Calculated properties

compound, case, theory, remark, electronic energy of the doublet relative to the quartet [eV]
gaseous RuF3, name: ruthenium trifluoride, B2GP-PLYP-D3(BJ)//ωB97X-D3(BJ), -, 0.46
gaseous Fe(CO)3(NMe3)⁺, "quartet, cation of: tricarbonyl(trimethylamine)iron", r2SCAN-D4//ωB97X-D3(BJ), a ground state's spin is unsure, -0.15
gaseous Rh(OH)2, name: dihydroxorhodium, PBE0-D3(BJ)//ωB97X-D3(BJ), "the doublet is spin-contaminated, so the true gap may differ much", 0.27
gaseous TiF(NH3), name: amminefluorotitanium, PBE0-D3(BJ)//ωB97X-D3(BJ), a ground state's spin is unsure, 0.23
gaseous WHCl2, name: dichlorohydridotungsten, r2SCAN-D4//ωB97X-D3(BJ), "the doublet is spin-contaminated, so the true gap may differ much", 0.41
gaseous Ru(acac)2⁺, "quartet, cation of: bis(acetylacetonato)ruthenium", ωB97M-V//ωB97X-D3(BJ), -, 0.45
gaseous FeH(CO)2, name: dicarbonylhydridoiron, r2SCAN-D4//ωB97X-D3(BJ), a ground state's spin is unsure, -0.20
gaseous ZrCpMe⁻, "quartet, anion of: (cyclopentadienyl)(methyl)zirconium", PBE0-D3(BJ)//ωB97X-D3(BJ), a ground state's spin is unsure, 0.12
gaseous Mo(acac)2⁺, "quartet, cation of: bis(acetylacetonato)molybdenum", B2GP-PLYP-D3(BJ)//ωB97X-D3(BJ), -, 0.55
gaseous NbFCl2⁻, "quartet, anion of: dichlorofluoroniobium", B2GP-PLYP-D3(BJ)//ωB97X-D3(BJ), "the doublet is spin-contaminated, so the true gap may differ much", 0.35
gaseous TaCl3⁻, "quartet, anion of: tantalum trichloride", r2SCAN-D4//ωB97X-D3(BJ), a ground state's spin is unsure, 0.22
gaseous RuI(CO), name: carbonyliodoruthenium, r2SCAN-D4//ωB97X-D3(BJ), a ground state's spin is unsure, 0.01